Calculated properties

Task: estimate the rev-vdW-DF2 result for an ordered monolayer of the sulfonic acid C8H18O3S (R-SO3H → RSO3* + H*, R = octyl, H* on a surface anion) on bare anatase TiO2(101) (2.58 molecules per nm², 1 per cell) (remark: this kind of calculation missed its lab check; such changes were mostly too negative).
Answer: ΔΦ (vacuum level shift, no band bending) -0.20 eV